DFT results

Crystal  Symmetry  System  Theory  Remark  Result
MnFe3  P-6m2  -  DFT-PBEsol  -  mean atomic volume 9.9 Å³ per atom
hexagonal AmCl3 (americium trichloride)  P63/m  -  DFT-PBEsol  -  magnetization M 1.50 μB/atom
orthorhombic Hf1 Se1 Te3  Ama2  -  DFT (r2SCAN)  -  θD^el 198.0 K
monoclinic Be3 Hg2 Se3 Te2  Cm  -2% uniaxial strain along [010]  DFT-PBEsol  -  CBM effective mass 0.11 m0
monoclinic Al1 Cu1 Se3 Zn1  Cm  -  DFT-PBEsol  -  formation enthalpy -0.61 eV per atom
rhombohedral Mg4 S1 Te3  R3m  -  DFT-PBEsol  -  formation enthalpy -0.92 eV per atom
hexagonal B2 Co3 V1  P6/mmm  -  RPA@PBEsol  doubtful: it includes the strain energy of another functional's geometry  formation enthalpy -0.15 eV per atom
tetragonal Cr7 V1  I4/mmm  -  SevenNet-l3i5 (machine-learned potential)  -  elastic stiffness c44 99.32 GPa; Poisson's ratio νH in the Hill approximation 0.354; longitudinal sound speed in the polycrystalline material 6.942 km s⁻¹; polycrystalline transverse sound velocity 3.298 km s⁻¹; θD^el 485.5 K
trigonal Ag2 K1 Se2 Tl1  P-3m1  -  DFT-PBEsol  without LO-TO splitting  highest Γ-point phonon frequency 159 cm^-1
orthorhombic Bi3 Cs1 Rb1  Fmmm  on the lattice of CsKBi3  DFT (r2SCAN)  -  mean nearest-neighbour (NN) spacing 3.342 angstrom; mean distance d_avg of the 10 nearest atoms from the Rb site 3.931 angstrom
tetragonal Ge1 Pd5 Sn1  P4/mmm  -  PET-OMAD-S (machine-learned potential)  without LO-TO splitting  highest Γ-point phonon frequency 247 cm^-1
trigonal Br1 H1 I1 La1  P-3m1  -  HSE06+D3(BJ)  -  CBM effective mass 0.62 m0